At the HISS level, an interstitial H2 molecule in a-InGaZnO of composition In:Ga:Zn = 4:2:3 (averaged over sites neighbouring voids) (remark: a learned potential made the glass; not checked against measurements) shows a smallest single-jump activation barrier for converting H2 into one metal-coordinated H and one OH (q = 0) of 0.55 eV and a lowest Em (single H2 hop, q = 0) of 1.50 eV. At the HSE06 (relaxed in HSE06) level, a V_O with two trapped H atoms in a-InGaZnO4 quenched at 270 K/ps (mean of the values at the individual sites) (remark: a learned potential made the glass; not checked against measurements) shows a lowest Em for one H jump from metal to metal, charge 0 of 0.91 eV and a lowest energy barrier for converting two metal-bonded hydrogen atoms into one metal-bonded hydrogen and a hydroxyl group in a single hop (charge state 0) of 1.33 eV. At the HISS level, an O vacancy holding one H in amorphous In-Ga-Zn oxide (In:Ga:Zn = 1:2:1) (mean over sites) (remark: a learned potential made the glass; not checked against measurements; in r2SCAN it would probably ionise first at some sites) shows a minimum barrier for a single hop converting M–H to hydroxyl, q = +1 of 1.53 eV and a lowest Em for one H jump from metal to metal, charge +1 of 1.75 eV. According to hybrid DFT (HSE06), interstitial H in amorphous In-Ga oxide (In:Ga = 1:2) (mean over 6 sites with 1 In + 1 Ga around the site) (remark: a learned potential made the glass; not checked against measurements; in r2SCAN it would probably ionise first at some sites; a larger cell would probably lower r2SCAN's barrier at most sites) has a minimum barrier for a single hop converting M–H to hydroxyl, q = -1 of 1.42 eV. According to hybrid DFT (HSE06), an O vacancy in amorphous In-Zn oxide (In:Zn = 1:5) (mean over sites) (remark: a learned potential made the glass; not checked against measurements) has a minimum activation energy for a single vacancy jump, charge state +2 of 0.64 eV. At the HSE06 (relaxed in HSE06) level, H interstitial in amorphous In-Ga-Zn-O (In:Ga:Zn = 2:1:3) (mean of the values at the individual sites) (remark: a learned potential made the glass; not checked against measurements; only 10 of 28 sites gave a value; in r2SCAN it would probably ionise first at some sites; a larger cell would probably lower r2SCAN's barrier at most sites) shows a minimum barrier for a single hop converting M–H to hydroxyl, q = -1 of 1.03 eV. At the hybrid DFT (HSE06) level, interstitial H in amorphous In-Ga-Zn oxide (In:Ga:Zn = 1:3:6) (mean over 8 sites with 3 Zn around the hydroxyl's O) (remark: a learned potential made the glass; not checked against measurements) shows a lowest single-hop barrier, charge +1, proton hopping to another O of 0.77 eV. At the hybrid DFT (HSE06) level, an O vacancy with one H inside, in amorphous InGaO (cation ratio In:Ga = 2:1) (average of 9 sites, each surrounded by 2 In + 1 Ga) (remark: a learned potential made the glass; not checked against measurements; in r2SCAN it would probably ionise first at some sites) shows a minimum barrier for a single hop converting M–H to hydroxyl, q = +1 of 1.18 eV. At the hybrid DFT (HSE06) level, interstitial hydrogen in amorphous gallium zinc oxide (Ga:Zn = 1:2) (mean over 8 sites with 3 Zn around the hydroxyl's O) (remark: a learned potential made the glass; not checked against measurements) shows a lowest single-hop barrier, charge +1, proton hopping to another O of 0.60 eV. At the hybrid DFT (HSE06) level, oxygen vacancy in amorphous Ga–Zn–O (Ga:Zn = 2:1) (O site adjacent to 3 × Ga, average of 7 such sites) (remark: a learned potential made the glass; not checked against measurements; in r2SCAN it would probably ionise first at most sites; a larger cell would probably lower r2SCAN's barrier at some sites) shows a minimum activation energy for a single vacancy jump, charge state 0 of 1.68 eV. According to DD-PBE0, interstitial hydrogen in amorphous indium zinc oxide (In:Zn = 2:1) (mean of the values at the individual sites) (remark: a learned potential made the glass; not checked against measurements; only 9 of 32 sites gave a value; in r2SCAN it would probably ionise first at most sites; a larger cell would probably lower r2SCAN's barrier at most sites) has a minimum barrier for a single hop converting M–H to hydroxyl, q = -1 of 1.26 eV. At the hybrid DFT (HSE06) level, V_O in amorphous In-Ga-Zn-O (In:Ga:Zn = 1:1:4 at. ratio) (4-site average, local environment of the O site: 1 In, 1 Ga, 2 Zn) (remark: a learned potential made the glass; not checked against measurements) shows a minimum activation energy for a single vacancy jump, charge state +2 of 0.85 eV. According to hybrid DFT (HSE06), H interstitial in amorphous In-Ga-Zn-O (In:Ga:Zn = 10:1:1) (avg. of 6 sites, 2 In + 1 Zn around the O of the OH group) (remark: a learned potential made the glass; not checked against measurements) has a lowest single-hop barrier, charge +1, proton hopping to another O of 0.75 eV. At the hybrid DFT (HSE06) level, H interstitial in amorphous In-Ga-Zn-O (In:Ga:Zn = 1:4:1) (mean of the values at the individual sites) (remark: a learned potential made the glass; not checked against measurements; in r2SCAN it would probably ionise first at some sites) shows a lowest Em for one H jump from metal to metal, charge -1 of 0.90 eV. According to hybrid DFT (HSE06), H interstitial in amorphous In-Ga-Zn-O (In:Ga:Zn = 2:1:1) (avg. of 6 sites, 2 In + 1 Zn around the O of the OH group) (remark: a learned potential made the glass; not checked against measurements) has a lowest single-hop barrier, charge +1, proton hopping to another O of 0.60 eV. According to hybrid DFT (HSE06), an O vacancy with one H inside, in amorphous InZnO (cation ratio In:Zn = 1:2) (mean over 3 sampled sites with 4 Zn nearby) (remark: a learned potential made the glass; not checked against measurements; in r2SCAN it would probably ionise first at some sites) has a minimum barrier for a single hop converting M–H to hydroxyl, q = +1 of 1.22 eV and a lowest Em for one H jump from metal to metal, charge +1 of 2.08 eV. At the HSE06 (relaxed in HSE06) level, interstitial hydrogen in amorphous indium zinc oxide (In:Zn = 5:1) (mean of the values at the individual sites) (remark: a learned potential made the glass; not checked against measurements; in r2SCAN it would probably ionise first at some sites; a larger cell would probably lower r2SCAN's barrier at some sites) shows a lowest Em for one H jump from metal to metal, charge -1 of 0.82 eV. According to HISS, an O vacancy with one H inside, in amorphous InZnO (cation ratio In:Zn = 1:1) (mean of the values at the individual sites) (remark: a learned potential made the glass; not checked against measurements; in r2SCAN it would probably ionise first at some sites) has a minimum barrier for a single hop converting M–H to hydroxyl, q = +1 of 1.44 eV. At the DFT (r2SCAN) level, an O vacancy with two H inside, in amorphous InZnO (cation ratio In:Zn = 1:3) (mean of the values at the individual sites) (remark: a learned potential made the glass; not checked against measurements) shows a lowest Em for one H jump from metal to metal, charge 0 of 0.62 eV. At the hybrid DFT (HSE06) level, an O vacancy with two H inside, in amorphous InGaZnO (cation ratio In:Ga:Zn = 5:1:3) (mean of the values at the individual sites) (remark: a learned potential made the glass; not checked against measurements) shows a lowest Em for one H jump from metal to metal, charge 0 of 0.84 eV. According to HSE06 (relaxed in HSE06), an O vacancy with one H inside, in amorphous InGaO (cation ratio In:Ga = 1:5) (mean of the values at the individual sites) (remark: a learned potential made the glass; not checked against measurements) has a lowest Em for one H jump from metal to metal, charge +1 of 1.47 eV and a minimum barrier for a single hop converting M–H to hydroxyl, q = +1 of 1.34 eV. According to hybrid DFT (HSE06), H interstitial in amorphous In-Ga-Zn-O (In:Ga:Zn = 5:1:6) (mean of the values at the individual sites) (remark: a learned potential made the glass; not checked against measurements; only 8 of 28 sites gave a value; in r2SCAN it would probably ionise first at some sites; a larger cell would probably lower r2SCAN's barrier at most sites) has a minimum barrier for a single hop converting M–H to hydroxyl, q = -1 of 1.23 eV. At the DD-PBE0 level, H interstitial in amorphous In-Ga-Zn-O (In:Ga:Zn = 3:1:2) (mean of the values at the individual sites) (remark: a learned potential made the glass; not checked against measurements; in r2SCAN it would probably ionise first at some sites) shows a lowest Em for one H jump from metal to metal, charge -1 of 0.84 eV. According to HISS, H interstitial in amorphous In-Ga-Zn-O (In:Ga:Zn = 3:2:1) (mean of the values at the individual sites) (remark: a learned potential made the glass; not checked against measurements) has a lowest single-hop barrier, charge +1, proton hopping to another O of 0.74 eV.